First-principles data

r2SCAN+D3(BJ) predicts that Pt3TeSe2S3 (space group Cm) has a density of states N(E) averaged over approximately E_F ± 0.4 eV of 0.176 states/eV per atom and an E_mix (ref. Pt3TeS5 and Pt3TeSe5, both Cm) of -1.783 meV per atom.
PBEsol gives substitutional Mo on the Al site (12-fold site) in Fe5Al8 (space group I-43m) (1 in every 16 substituted) a density of states N(E) averaged over approximately E_F ± 0.4 eV of 0.712 states/eV per atom, a spin polarization near E_F of -26.47 % and a largest local spin magnetic moment μ_spin of 1.832 μB.
v2-sregTM predicts that substitutional Al on the Mg site in MgNi4P2 (space group P42/mnm) (1 in every 4 substituted) has a density of states N(E) averaged over approximately E_F ± 0.4 eV of 0.531 states/eV per atom.
PBEsol predicts that a neutral Co-on-Si antisite defect (next to 4 Co, 2 Ge, 4 Ru and 4 Si) in Ru3Co3Ge2Si4 (space group Amm2) (36-atom simulation cell) has a density of states N(E) averaged over approximately E_F ± 0.4 eV of 0.579 states/eV per atom, a spin polarization near E_F of 4.55 %, a total spin magnetic moment of the cell of 0.511 μB and a largest local spin magnetic moment μ_spin of 0.413 μB.